{"compound": "α-quartz SiO2", "system": "K interstitial next to Al incorporated on the Si sublattice, ground-state configuration in each charge state", "method": "DFT (r2SCAN)", "remark": "depends on the cell's size; one charge would lose its carrier to a band; not checked against measurements", "pressure coefficient of ε(+1/0) − E_V [meV/GPa]": 12, "d[E_C − ε(+1/0)]/dP [meV/GPa]": 81}